Crystal	System	Functional	Remark	Quadrupole coupling C_Q of ¹⁷O [MHz]	Field-gradient asymmetry η
amorphous InGaZnO4 of low density (5.24 g/cm³)	O atom (bonded to 1 In and 3 Zn; 3.28 Å from the defect) at interstitial H (charge -1; as a hydroxyl; nearest metals Zn at 2.7 Å, In at 2.8 Å, Ga at 2.8 Å, In at 3.0 Å and Zn at 3.1 Å)	r²SCAN	such values missed their lab check; a learned potential made the glass; metals trap two of the electrons, and in HSE06 such forms are almost never as stable as charge +1; includes a lasting rearrangement of the glass	2.10	0.70